Q: What does r2SCAN+rVV10 on r2SCAN geometries give for one impact of a neutral 50 eV Ar atom on bare silicon (100) with p(2×2) dimer buckling (incident at 55° from the normal, on a line that passes 1.52 Å from Si 0.7 Å below the top and 1.34 Å from Si 1.4 Å below the top, slab at 0 K) (remark: not checked against measurements; not converged with the k-mesh; one trajectory, not a mean)?
A: The energy of the relaxed post-impact slab and all outgoing species at rest, relative to the initial slab plus the isolated projectile is 6.68 eV.

Q: What does r2SCAN+rVV10 on r2SCAN geometries give for one impact of a neutral 25 eV Ar atom on hydroxylated monoclinic HfO2(001), with 7.6 bridging OH per nm², after adding 7.6 HF per nm² (incident along the normal, aimed at a point 0.1 Å from the highest Hf atom, on a line that passes 0.70 Å from F at the top and 1.99 Å from H at the top, slab at 0 K) (remark: not checked against measurements; a longer run might end differently; one trajectory, not a mean)?
A: The energy of the relaxed post-impact slab and all outgoing species at rest, relative to the initial slab plus the isolated projectile is 3.36 eV.